| Crystal | System | Method | Remark | Initial-state contribution to the O 1s binding energy shift from the average over O atoms in the defect-free film [eV] | Initial-state contribution to the O 1s binding energy shift, referenced to the same atom with no defect present [eV] |
|---|---|---|---|---|---|
| amorphous In-Zn oxide (In:Zn = 1:1) | O atom (bonded to 2 In and 2 Zn; 2.76 Å from the defect) at an O vacancy with one H 3.6 Å away (charge -1; as H on metal; the missing O was bonded to 1 In and 3 Zn; the metals nearest to the vacant site are In at 2.0 Å, Zn at 2.1 Å, In at 2.4 Å, In at 2.6 Å and Zn at 3.1 Å) | r2SCAN meta-GGA | not checked against measurements; a learned potential made the glass; it may ionize in a larger cell; metals trap two of the electrons, and in HSE06 such forms are almost never as stable as charge +1; without the cell's charged background, about 0.2 eV higher per unit of positive charge; with the core hole its sign may differ | 0.23 | 0.01 |
| amorphous phase of In-Ga-Zn-O with 1:4:1 cation stoichiometry | O atom (of a hydroxyl; neighbours Ga at 2.08 Å (which has 5 O), In at 2.18 Å (5 O), In at 2.38 Å (6 O); H at 0.989 Å; 0.99 Å from the defect) at interstitial H (charge +1; as a hydroxyl; nearest metals Ga at 2.4 Å, Zn at 2.5 Å, In at 2.6 Å, In at 2.8 Å and Zn at 3.4 Å) | r2SCAN meta-GGA | not checked against measurements; a learned potential made the glass; without the cell's charged background, about 0.2 eV higher per unit of positive charge; with the core hole its sign may differ | 1.22 | 1.77 |
| amorphous phase of In-Ga-Zn-O with 3:1:1 cation stoichiometry | O atom (bonded to 2 In and 2 Zn; 3.08 Å from the defect) at an O vacancy holding one H (charge -1; as H on metal; the missing O was bonded to 2 In and 2 Zn; nearest metals Zn at 1.7 Å, In at 2.2 Å, Zn at 2.3 Å, In at 2.6 Å and Zn at 3.7 Å) | r2SCAN meta-GGA | not checked against measurements; a learned potential made the glass; it may ionize in a larger cell; metals trap two of the electrons, and in HSE06 such forms are almost never as stable as charge +1; without the cell's charged background, about 0.2 eV higher per unit of positive charge; with the core hole its sign may differ | -0.28 | -0.18 |
| In-Ga-O in the amorphous phase (In:Ga at. ratio 1:5) | O atom (bonded to 1 In and 2 Ga; 3.02 Å from the defect) at interstitial H (charge -1; as H on metal; nearest metals Ga at 1.6 Å, Ga at 2.3 Å, Ga at 2.4 Å, Ga at 2.8 Å and Ga at 3.0 Å) | r2SCAN meta-GGA | not checked against measurements; a learned potential made the glass; usually not the lowest form at this charge; without the cell's charged background, about 0.2 eV higher per unit of positive charge; with the core hole its sign may differ | -0.21 | -0.05 |
| Ga-Zn-O in the amorphous phase (Ga:Zn at. ratio 5:1) | O atom (bonded to 2 Ga and 1 Zn; 3.90 Å from the defect) at interstitial H (charge -1; as a hydroxyl; nearest metals Zn at 2.5 Å, Ga at 2.5 Å, Ga at 2.5 Å, Ga at 2.6 Å and Ga at 2.8 Å) | r2SCAN meta-GGA | not checked against measurements; a learned potential made the glass; metals trap two of the electrons; includes a lasting rearrangement of the glass; without the cell's charged background, about 0.2 eV higher per unit of positive charge; with the core hole its sign may differ | -0.12 | -0.16 |
| amorphous phase of In-Ga-Zn-O with 1:3:6 cation stoichiometry | O atom (bonded to 2 In and 2 Zn; 2.77 Å from the defect) at an O vacancy holding one H (charge -1; as H on metal; the missing O was bonded to 3 In and 1 Zn; nearest metals In at 2.1 Å, Zn at 2.3 Å, In at 2.4 Å, In at 2.4 Å and In at 3.1 Å) | r2SCAN meta-GGA | not checked against measurements; a learned potential made the glass; it may ionize in a larger cell; metals trap two of the electrons, and in HSE06 such forms are almost never as stable as charge +1; without the cell's charged background, about 0.2 eV higher per unit of positive charge; with the core hole its sign may differ | -0.37 | -0.10 |
| amorphous phase of In-Ga-Zn-O with 4:2:3 cation stoichiometry | O atom (bonded to 4 In; 2.92 Å from the defect) at an O vacancy (charge +2; the missing O was bonded to 1 In, 1 Ga and 1 Zn; nearest metals In at 2.3 Å, Zn at 2.7 Å, Zn at 2.7 Å, Ga at 3.2 Å and Ga at 3.4 Å) | r2SCAN meta-GGA | not checked against measurements; a learned potential made the glass; includes a lasting rearrangement of the glass; without the cell's charged background, about 0.2 eV higher per unit of positive charge; with the core hole its sign may differ | 0.42 | 0.09 |
| amorphous phase of In-Ga-Zn-O with 2:3:1 cation stoichiometry | O atom (bonded to 2 In and 1 Ga; 2.93 Å from the defect) at an O vacancy with one H 3.0 Å away (charge -1; as H on metal; the missing O was bonded to 2 Ga and 1 Zn; the metals nearest to the vacant site are Zn at 1.8 Å, In at 2.0 Å, In at 2.5 Å, Ga at 3.3 Å and Ga at 3.5 Å) | r2SCAN meta-GGA | not checked against measurements; a learned potential made the glass; metals trap two of the electrons, and in HSE06 such forms are almost never as stable as charge +1; includes a lasting rearrangement of the glass; without the cell's charged background, about 0.2 eV higher per unit of positive charge; with the core hole its sign may differ | -0.06 | 0.15 |